{"compound": "ordered LaTe₀.₇₅S₀.₂₅(112̄0) surface", "space_group": "R3̄m, rhombohedral", "system": "thickness t = 6.5 Å", "method": "GGA-PBEsol", "density of states within about 0.2 eV of the Fermi energy [states/eV per atom]": 0.595}
{"compound": "BaNbRhAs₂(100) surface", "space_group": "I4̄m2, tetragonal", "system": "thickness t = 12.2 Å", "method": "r2SCAN+SOC", "density of states within about 0.2 eV of the Fermi energy [states/eV per atom]": 0.540}
{"compound": "Sr₆GeN₂(010) surface", "space_group": "C2/m, monoclinic", "system": "thickness t = 10.5 Å", "method": "HSE", "density of states within about 0.2 eV of the Fermi energy [states/eV per atom]": 0.420}
{"compound": "NaReF₆(001) surface", "space_group": "Fm3̄m, cubic", "system": "thickness t = 4.2 Å", "method": "GGA-PBEsol", "density of states within about 0.2 eV of the Fermi energy [states/eV per atom]": 0.805, "spin polarisation near the Fermi level [%]": 100, "largest on-site spin moment [μ_B]": 1.043}